First-principles data

* Ca3PbV12O32 (C2/m): HSE06 hybrid DFT cell volume per atom 13.7 Å³/atom
* Al2CS (R-3m): r2SCAN meta-GGA cell volume per atom 15.9 Å³/atom